With DFT-PBEsol, we obtain for Nb1 Ru1 Si1 in P-6m2, no. 187 (+3% biaxial strain in the (10-10) plane) a mean atomic volume of 15 Å3/atom.
With PBEsol0+SOC, we obtain for In3Al2AsSb4 in R3m a mean atomic volume of 30 Å3/atom.